We ran PBE+D3(BJ) on In2SbP in P4mm (remark: doubtful) and found that its N(E) within ~0.2 eV of E_F is 0.210 states/eV per atom.
When α-Sn in Fd-3m is calculated with MS2, the N(E) within ~0.2 eV of E_F is 0.040 states/eV per atom.